Calculations on polar orthorhombic (Pca21) HfO2 ((011)-oriented layer strained biaxially by 0%, whole-crystal polarization flip by way of the tetragonal polymorph) with r2SCAN+rVV10 (remark: this method missed its lab check; real films switch at far lower fields) yield an intrinsic coercive field from the path's steepest slope (forward) of 19.1 MV/cm and an intrinsic coercive field from the path's steepest slope (backward) of 19.1 MV/cm.
Calculations on cyclo[CH2CH2CH2CH2CH2] adsorbed on Si-terminated PtSi(011) (axes b < a < c) with detailed balance with unit sticking on rev-vdW-DF2 (remark: this method missed its lab check on binding energies) yield a log10 of the desorption rate constant in s⁻¹ (200 °C) of 11.7, a log10 of the desorption rate constant in s⁻¹ (300 °C) of 12.3 and a log10 of the desorption rate constant in s⁻¹ (400 °C) of 12.7.
Calculations on a short-circuited WN(0001)/ZrO2(111)/WN(0001) capacitor with a polar Pca2_1 film and W-terminated electrodes (6 cation layers thick, NiAs-type WN strained to match the film, abrupt interfaces, single domain, polarization referenced to cubic fluorite) with PBEsol on r2SCAN+rVV10 geometries (remark: the same calculation in r2SCAN+rVV10 missed its lab check; includes any change in the interface's bonding) yield a change in the electron barrier on polarization switching (pointing away from the electrode minus toward it) of -0.54 eV.
Calculations on CH3OH(ads) → CH3(ads) + OH(ads) on Mo(321) with rev-vdW-DF2 (remark: not checked against measurements) yield a reaction energy (each species adsorbed separately) of -2.30 eV.
With transition-state theory on HSE06-D3(BJ)//r2SCAN+rVV10, we obtain for (dimethylamino)trimethylsilane adsorbed on SiO2(101) (α-cristobalite, 4.9 surface Cl/nm²) (1.63 nm² supercell) (remark: not checked against measurements) a log10 of the rate constant of molecular desorption in s⁻¹ (150 °C) of 12.1 and a log10 of the rate constant of molecular desorption in s⁻¹ (250 °C) of 12.9.
Calculations on Zn on Ti's site in anatase TiO2 in I41/amd (in its lowest form at each charge) with HSE (remark: an unsure charge correction; not checked against measurements) yield a change in formation energy at a hydrostatic volume change of +1.5% (charge -2, Fermi level at the valence band top) of -101 meV, a change in formation energy at +2% biaxial strain in the (001) plane (charge -2, Fermi level at the valence band top) of -311 meV and a change in formation energy at +1% strain under uniaxial stress along [100] (charge -2, Fermi level at the valence band top) of -55 meV.
Calculations on the gas-phase reaction SiHMe(OEt)2 + NH3 → SiHMe(NH2)(OEt) + EtOH with CCSD(T)//PBE0-D3(BJ) (remark: not checked against measurements; the barrier from the reactants' complex may be much higher) yield an activation enthalpy at 298 K (one step, from separated reactants) of 119.7 kJ/mol.
Calculations on the first transition state in the aqueous oxidation of the Ge-Si bond of Ge(SiH3)(OH)2-SiH3 (a cluster model of SiGe) by H2O2 (4 further explicit waters, etchant at 1 mol/L, multistep oxidation; at this point: Si-O forms and 2 H transfers) with ωB97M-V/SMD//B3LYP-D4 yield a Ge-Si Wiberg bond order (bond to the leaving group) of 0.88, an intrinsic atomic orbital charge on the central Ge of 0.76 e and an intrinsic atomic orbital charge on the leaving Si of 0.58 e.
Calculations on the gas-phase ion-pair formation e⁻ + NiCl2(NHMe2) → NiCl2⁻ + HNMe2⁺ + e⁻ with PBE0-D3(BJ)//ωB97X-D3(BJ) (remark: not checked against measurements) yield a thermochemical threshold energy at 0 K of 6.63 eV.
With HSE, we obtain for a substitutional K impurity at the Ga site (KGa) in hexagonal GaN (net magnetization 1 μB (q = -1), 0 μB (q = -2)) (remark: from an extrapolated curve; such barriers missed their lab check, and real ones can be far lower) a classical capture barrier from the configuration-coordinate curves (hole capture at charge -2) of 0.59 eV.
With HSE06 on r2SCAN geometries, we obtain for slip by 1/3[-1-123] on (11-22) in GaAs in P63mc (between atomic planes 1.28 Å apart) (remark: not checked against measurements) a unstable stacking fault energy (relaxed only along the normal) of 1850 mJ/m².
Calculations on missing O atom near the interface of amorphous Al2O3 with amorphous SiO2 (site with 1 Al and 1 Si neighbors in amorphous SiO2, 0.5 Å away from interface 1, electron chemical potential at the a-Al2O3 VBM, with respect to O2 molecules) with HSE (remark: one site in one model; not checked against measurements) yield a formation energy (charge +2) of 1.03 eV, a formation energy (charge +1) of 3.72 eV and a formation energy (charge 0) of 5.16 eV.
With RPBE//r2SCAN+rVV10, we obtain for the reaction Si3H8(g) → SiH(SiH3)2* + H* (dissociative adsorption) at neighbouring atoms of two dimers in one row (bare Si and bare Si) on clean Si(001)-2×1 (2.36 nm² cell) (remark: not checked against measurements; a state with two lone dangling bonds may have a lower, spin-polarized form) a reaction energy (from the separated reactants to the product) of -1.43 eV.
With optB88-vdW//rev-vdW-DF2, we obtain for splitting of TiH(NH2)Cl* into TiHCl* + NH2* on the mixed nitrogen/titanium-terminated TiN(100) surface (remark: this method puts whole depositions too far uphill) a reaction energy (each species adsorbed separately) of 1.40 eV.
With CCSD(T)//ωB97X-D3(BJ), we obtain for the reaction InCl2(OH)(g) + e⁻ → InCl2⁺(g) + OH(g) + 2e⁻ (remark: not checked against measurements) a thermochemical threshold energy at 0 K of 11.68 eV.
With scalar-relativistic r2SCAN, we obtain for an isolated Ca⁰–I⁰ atom pair (most stable electronic state found within the spin-unrestricted approach) a net number of unpaired spins (2 Å apart) of 1, a net number of unpaired spins (2.2 Å apart) of 1 and a net number of unpaired spins (2.4 Å apart) of 1.
Calculations on SiGe (F-43m) with Sn replacing 3.7% of the Si atoms (8.7×10²⁰ cm⁻³) (ordered alloy, neutral dopants in a periodic supercell, undoped r2SCAN lattice parameters, without SOC) with LAK on r2SCAN geometries (remark: not checked against measurements) yield a band velocity relative to the undoped band's (corrected for the array's band folding, conduction band, at the level that one electron per dopant would reach) of 1, a spectral weight kept by the unfolded band (conduction band, at the level that one electron per dopant would reach) of 99 %, a share of the band on Sn (conduction band, at the level that one electron per dopant would reach) of 1.8 % and a share of the band on the replaced atom before doping (conduction band, at the level that one electron per dopant would reach) of 1.7 %.
With HSE06-D3//r2SCAN+rVV10, we obtain for the CO adsorption complex on OH-covered amorphous Al2O3, with 7.2 OH groups/nm² (molecular adsorbate, areal density 0.90 nm⁻²) (remark: not checked against measurements; one small patch, and a learned potential made the glass; the surface is metastable, as it has a lower form) an adsorption energy (negative if bound) of -0.37 eV.
Calculations on antipolar Pbca Hf0.5Zr0.5O2 co-doped with 3.12% Ga and 3.12% Sc on the cation sublattice and charge-compensated by 1.56% vacancies on the O sublattice (unstressed, disorder represented by a single Hf15Zr15GaScO63 quasirandom cell) with r2SCAN+rVV10 (remark: not checked against measurements) yield an energy relative to the polar Pca21 phase of -13.3 meV per formula unit.
Calculations on tetrakis(dimethylamido)hafnium adsorbed on a full inhibitor layer of bis(dimethylamino)dimethylsilane (bound by SiMe2(NMe2)2 + 2 H* → SiC4H13N* + C2H7N; 2.0 per nm²) on amorphous WO3 with 4.1 OH/nm² (model of the native oxide on W) (lateral cell area 1.46 nm², under 10 Pa of gas) with transition-state theory on HSE06-D3(BJ)//r2SCAN+rVV10 (remark: not checked against measurements; one patch of a glass that a learned potential made; other bonds change too; with estimated vibrations) yield a log10 of the equilibrium fractional coverage by the intact molecule, ignoring reactions (250 °C) of -8.1.
Calculations on As_S point defect in suspended monolayer 2H-WS2 with r2SCAN+rVV10+SOC (remark: a carrier spreads over the cell; such values missed their lab check) yield a transition level above valence band (0/-1) of 0.47 eV, a transition level below conduction band (0/-1) of 1.25 eV and a transition level relative to the vacuum level (0/-1) of -5.26 eV.
Calculations on aqueous-phase rupture of the Ti–N linkage in Ti(OH)3-NHTi(OH)3, a molecular model of surface-oxidised titanium nitride, by H2O2 whose O–O bond stays unbroken (3 additional explicit water molecules, 1 M etchant, pathway in which the metal first binds the incoming group) with r2SCAN-D4/SMD//B3LYP-D4 (remark: this method missed its lab check; includes the metal's uptake of water; the metal may hold too few waters; forms with a further bridge, which can be much lower, were left out) yield a Gibbs energy of the fourth transition state relative to the separated reactants (Ti-N breaks, 25 °C) of -39.2 kJ/mol and a Gibbs energy of the product complex relative to the separated reactants (25 °C) of -93.4 kJ/mol.
Calculations on the gas-phase reaction SiMe3(NHSiMe3) + NH3 → SiMe3(NH2) + SiMe3(NH2) with transition-state theory on ωB97M-V//PBE0-D3(BJ) (remark: not checked against measurements; the barrier from the reactants' complex may be much higher) yield a log10 of the rate per molecule in s⁻¹ under 100 Pa of the co-reactant (200 °C) of -16.7, a log10 of the rate per molecule in s⁻¹ under 100 Pa of the co-reactant (300 °C) of -13.5 and a log10 of the rate per molecule in s⁻¹ under 100 Pa of the co-reactant (400 °C) of -11.2.
With r2SCAN+rVV10, we obtain for monolayer H-MoSTe (S-Mo-Te from bottom to top) on monolayer WSe2 with AbA BaB stacking (stacking written from the bottom layer up, anion sites capitalized, lattice mismatch fully accommodated by strain) (remark: not checked against measurements) an interlayer spacing between the facing atomic planes of 3.165 Å, an electrostatic potential step (vacuum above minus below) of 1423.4 mV, an interlayer shear mode of rigid layers of 15.2 cm-1, an interlayer breathing mode of rigid layers of 28.7 cm-1 and an electron transfer from the lower layer to the upper of 3.40 ×10¹² cm⁻².
Calculations on Al on Hf's site in a stack of amorphous HfO2 between Pt(111) electrodes (3.1 Å from the electrode's outer plane at interface 1, in the amorphous HfO2, at a site bonded to 6 O, 9.9×10¹³ per cm²) with r²SCAN (remark: one site in one model; only its sign was checked against measurements) yield a shift of the electron barrier (positive if the effective work function rises) of 0.17 eV.
With LAK on r2SCAN geometries, we obtain for an H atom (neighbours In at 1.90 Å (which has 5 O), In at 2.04 Å (4 O), In at 2.27 Å (5 O); nearest O at 2.54 and 2.72 Å) at an O vacancy holding two H (charge 0; as two H on metals; the missing O was bonded to 4 In; nearest metals In at 2.1 Å, In at 2.1 Å, In at 2.3 Å, In at 2.5 Å and In at 3.5 Å) in amorphous In-Zn oxide (In:Zn = 1:1) (remark: such values missed their lab check, which had only other elements; a learned potential made the glass; includes a lasting rearrangement of the glass) a quadrupole coupling C_Q of ²H of 0.050 MHz and a field-gradient asymmetry η of 0.50.
Calculations on the reaction Ir(C2H5)Cl2* + H* → IrCl2* + C2H6* on Ir(111) with r2SCAN+rVV10//rev-vdW-DF2 (remark: this method puts whole depositions too far uphill; a bond is so stretched that an adsorbate may be little more than its pieces) yield a reaction energy (each species adsorbed separately) of 0.14 eV.
Calculations on the gas-phase dissociative ionization e⁻ + SiMe(OMe) → Si(OMe)⁺ + CH3 + 2 e⁻ with r2SCAN-D4//ωB97X-D3(BJ) (remark: not checked against measurements) yield a thermochemical threshold energy at 0 K of 9.29 eV.
Calculations on wurtzite-type Al0.67Sc0.33N containing Si at 6.25% of cation sites and charge-balancing cation vacancies at 2.08% of cation sites (zero stress, single Al28Sc16Si3N48 SQS, monodomain state) with LDA (remark: not checked against measurements) yield a piezoelectric constant e33 of 2.69 C/m², a piezoelectric constant e31 of -0.69 C/m², a piezoelectric constant e15 of -0.32 C/m² and a piezoelectric constant e31,f of a clamped film of -2.61 C/m².
Calculations on the gas-phase reaction Ti(NMe2)2(OH)2 → Ti(NMe2)2(OH) + OH with a collision-limit estimate on ωB97M-V//PBE0-D3(BJ) (remark: not checked against measurements) yield a log10 of an upper bound on the high-pressure rate constant in s⁻¹ (200 °C) of -31.9, a log10 of an upper bound on the high-pressure rate constant in s⁻¹ (300 °C) of -23.2 and a log10 of an upper bound on the high-pressure rate constant in s⁻¹ (400 °C) of -17.1.
Calculations on the reaction Ru(dmpd)* + H* → Ru* + Hdmpd* on Ru(0001) (Hdmpd: 2,4-dimethyl-1,3-pentadiene, dmpd: 2,4-dimethylpentadienyl) with optB88-vdW//rev-vdW-DF2 (remark: the same calculation in rev-vdW-DF2 missed its lab check; the saddle is only one stage's, and another may be higher; DFT didn't follow the whole path) yield an activation barrier from the separately adsorbed reactants of 1.17 eV.
With r2SCAN+rVV10, we obtain for the reaction [C4H9O3P]H* + Hf(NMe2)4 → [C4H9O3P]Hf(NMe2)3* + HNMe2 (Hf(NMe2)4 = tetrakis(dimethylamido)hafnium) at a full inhibitor layer of butylphosphonic acid (bound by BuPO3H2 + OH* → PC4H10O3* + H2O; 4.7 per nm²), less one molecule per cell, on amorphous Ta2O5 with 4.7 OH per nm² (1.27 nm² cell) (remark: one patch of a glass that a learned potential made; the reference layer relaxed to a lower form; the slab has a lower form) a reacting H-N distance at the transition state of 1.44 Å, a reacting Hf-O distance at the transition state of 3.53 Å, a reacting O-H distance at the transition state of 1.11 Å and a reacting Hf-N distance at the transition state of 2.14 Å.